Calculated properties

MgAg2GeSe4 (Fmm2) by PBEsol → 50th-percentile optical transition energy 3.443 eV, total energy with respect to the I-4-ordered phase 13.70 meV per atom
hexagonal UGa (P-6m2) by PBEsol+SOC → D(E) averaged from about 0.4 eV below to about 0.4 eV above EF 1.947 states/eV per atom, structural energy difference relative to the Cmmm form -204.7 meV per atom
orthorhombic Ba3SrGe2O8 (Amm2), under +1.5% shear between [100] and [010] by HSE06 → theoretical minimum direct band gap 4.425 eV, elastic strain energy 0.558 meV per atom, shear stress component 0.848 GPa
Lu2AlNbO7 (Cm) by r²SCAN → theoretical band gap 4.5 eV